Ca2AsI(0001) [R-3m] on top of CaGa4O7(20-1) [C2/c]; r²SCAN+rVV10; interfacial work of separation: 0.28 J/m^2; shortest film–substrate distance: 2.87 angstrom; interface dipole Δ: -1.24 eV
BaAu2O4(112) [I4_1/a] on top of CaF2(110) [Fm-3m]; r²SCAN+rVV10; interfacial work of separation: 0.64 J/m^2; interface dipole Δ: 0.97 eV
Ti(0001)/LaScO3(010) (orthorhombic perovskite structure) stack; r²SCAN+rVV10 (remark: this method failed a lab check: a work of adhesion's change between two substrates); interfacial work of separation: 2.11 J/m^2; metal–substrate work of adhesion W_a (not exceeding 2σ_metal): 2.11 J/m^2; contact angle: 97 degrees
IrO2(100) [P4_2/mnm] on top of SiO2(101) [I-42d]; r²SCAN+rVV10 (remark: this method failed a lab check: work of separation); interfacial work of separation: 1.92 J/m^2
P-43m Cu3VS4(110) on Pnma GeSe(001); r²SCAN+rVV10; interfacial work of separation: 0.36 J/m^2
MoN(11-20) [P6_3mc] on top of GeO2(10-10) [P3_121]; r²SCAN+rVV10 (remark: this method failed a lab check: work of separation); interfacial work of separation: 2.49 J/m^2
Pt(001)/TiO2(110) (rutile structure) stack; r²SCAN+rVV10 (remark: this method failed a lab check: a work of adhesion's change between two substrates); interfacial work of separation: 0.94 J/m^2; metal–substrate work of adhesion W_a (not exceeding 2σ_metal): 0.94 J/m^2; contact angle: 128 degrees
Pnnm NiSb2(010) on Cmcm Gd3NbO7(100); r²SCAN+rVV10 (remark: this method failed a lab check: work of separation); interfacial work of separation: 0.92 J/m^2
CaGa4O7(20-1) [C2/c] on top of Mg2Ge(111) [Fm-3m]; r²SCAN+rVV10; interfacial work of separation: 1.66 J/m^2; interface dipole Δ: 0.33 eV
NbP(001) [I4_1md] on top of BPO4(100) [I-4]; r²SCAN+rVV10 (remark: this method failed a lab check: work of separation); interfacial work of separation: 0.21 J/m^2
TaP(001) [I4_1md] on top of InGaP2(100) [P-4m2] [zincblende (110)]; r²SCAN+rVV10 (remark: this method failed a lab check: work of separation); interfacial work of separation: 1.43 J/m^2
Sn(100) [I4_1/amd] on top of Si2N2O(100) [Cmc2_1]; r²SCAN+rVV10 (remark: this method failed a lab check: work of separation); interfacial work of separation: 1.49 J/m^2
Pd(001)/SiO2(001) (α-cristobalite structure) stack; r²SCAN+rVV10 (remark: this method failed a lab check: a work of adhesion's change between two substrates); interfacial work of separation: 0.31 J/m^2; metal–substrate work of adhesion W_a (not exceeding 2σ_metal): 0.31 J/m^2; contact angle: 148 degrees
NbAs2(10-1) [C2/m] on top of TaN(10-10) [P-62m]; r²SCAN+rVV10; interfacial work of separation: 2.06 J/m^2; shortest film–substrate distance: 2.51 angstrom; work function of the film minus that of the substrate: 0.60 eV
F-43m LiAlSi(110) on Pn-3m Cu2O(110); r²SCAN+rVV10; interfacial work of separation: 1.81 J/m^2; interface dipole Δ: -0.40 eV
Ag(111)/C(0001) (graphite structure) stack; r²SCAN+rVV10 (remark: this method failed its lab check); interfacial work of separation: 0.48 J/m^2; metal–substrate work of adhesion W_a (not exceeding 2σ_metal): 0.48 J/m^2; vs measured: Ag on C (diamond): work of adhesion = 0.45 J/m² (1273 K, liquid metal, contact angle)